Calculated properties

CrSiS$_{3}$ (space group C2/m)
functional: r2SCAN+rVV10
calculated band gap of a free layer: 1.86 eV

VBrF2 (space group C2/m)
functional: r2SCAN+U+rVV10
calculated band gap of a free layer: 1.09 eV